Calculations on monoclinic Ba₂SrCu₆Al₃ in C2/m with MACE-MPA-0 (machine-learned potential) yield a shear modulus (Hill average) of 24.96 GPa, a Young's modulus (Hill average) of 63.30 GPa, a highest zone-centre vibration of the computed cell of 297.1 cm⁻¹, an energy of mixing from BaCu2Al and SrCu2Al in the R-3m structure of 2.508 meV/atom, a Poisson's ratio (Hill average) of 0.268 and a longitudinal speed of sound in a polycrystal of 3.978 km/s.
Calculations on triclinic Ag₂TaAsO₆ in P1̄ with DFT-PBEsol yield a volume of 14.4 Å³ per atom.
With DFT-PBEsol, we obtain for trigonal InGa₅As₆ in P31m (under uniaxial strain of +1.5% in the [112̄0] direction) a volume of 23.7 Å³ per atom.
With DFT-HSE06, we obtain for rhombohedral ordered ZnS₀.₂₅Se₀.₅Te₀.₂₅ in R3m a theoretical band gap of 1.34 eV.